First-principles data

| Compound | Space group | Method | Result |
|---|---|---|---|
| monoclinic Cs2Ce2O5 | C2/m | r2SCAN meta-GGA | electron effective mass m* 32.00 m_0 |
| tetragonal Ca2AuGa4Al3 | P-4m2 | r2SCAN meta-GGA | CIELAB lightness L* 80; a* 0.00; CIELAB b* (+ yellow, − blue) -6; C* 6 |